First-principles data

Q: What does one-shot HSE06 on r2SCAN+rVV10 orbitals and geometries give for a free-standing (101) film of 6 cation layers cut from tetragonal (P42/nmc) Hf0.5Zr0.5O2 (indexed on a 3.6 × 3.6 × 5.2 Å cell, Hf and Zr in alternate planes, with 2 H2O taken up on each face, doped with 1 Si for Hf per 45 Å² cell, dopants in the outermost cation layer at the face with the higher vacuum level before doping) (remark: not checked against measurements)?
A: The energy to dissolve Si, consuming low cristobalite and producing monoclinic HfO2 is 0.585 eV per Si.